Calculated properties

We ran MACE-MPA-0 (machine-learned potential) on TaW<sub>3</sub> (space group Cmcm, No. 63) and found that its shear modulus (VRH average) is 129.2 GPa, its Hill-averaged Young's modulus is 344.1 GPa, its Voigt-Reuss-Hill Poisson ratio ν<sub>VRH</sub> is 0.331, its longitudinal sound velocity v<sub>l</sub> (polycrystalline) is 5.277 km s⁻¹, its polycrystalline transverse sound velocity is 2.650 km s⁻¹ and its Θ<sub>D</sub> (elastic) is 347.4 K.